Ge_Ga + H near the interface of amorphous HfO2 on amorphous InGaZnO4, 2.9 Å into the amorphous InGaZnO4 from interface 1
functional: TASK
remark: one site in one model; a metastable level in HSE06; the glass itself may hold the carrier; includes a wider rearrangement of the stack; the same calculation in HSE06 missed its lab check
transition level above valence band of amorphous InGaZnO4 (+1/0): 1.77 eV

oxygen-vacancy–nitrogen complex near the interface of an amorphous SiO2 film on amorphous InGaZnO4, 3.1 Å into the amorphous InGaZnO4 from interface 2
functional: DFT (r2SCAN)
remark: one site in one model; a metastable level in HSE06; the glass itself may hold the carrier; includes a wider rearrangement of the stack; the same calculation in HSE06 missed its lab check
transition level above valence band of amorphous InGaZnO4 (+3/+2): 0.63 eV

C on O's site with added H near the interface of amorphous Al2O3 on amorphous InGaZnO4, 1.2 Å into the amorphous InGaZnO4 from interface 1
functional: hybrid DFT (HSE06)
remark: one site in one model; the glass itself may hold the carrier; the passivant doesn't stay bonded at the defect; includes a wider rearrangement of the stack; an unsure charge correction; its depth differs with its charge; this method missed its lab check
transition level above valence band of amorphous InGaZnO4 (+7/+5): 2.18 eV